{"formula": "hexafluoroacetylacetone (enol) adsorbed on bare GaN(10-10)", "case": "coverage 1.01 per nm², intact", "xc": "rev-vdW-DF2//r²SCAN+rVV10", "remark": "not checked against measurements; at best metastable, as a reacted form is lower in r2SCAN+rVV10", "adsorption energy (negative if bound) [eV]": -2.31}
{"formula": "Ru(acac)3 adsorbed on Al-terminated RuAl(100) precovered with 2.5 CH3 per nm²", "case": "1.61 nm² cell, acac: acetylacetonate", "xc": "optB88-vdW//rev-vdW-DF2", "remark": "the same calculation in rev-vdW-DF2 missed its lab check on clean surfaces", "adsorption energy (negative if bound) [eV]": -4.11, "change in adsorption energy from the clean surface (positive if weaker) [eV]": -0.25}